Simulation summary

With HSE06, we obtain for Lu3TaO4N2 (space group P1) an atomic volume of 13.2 Å^3/atom.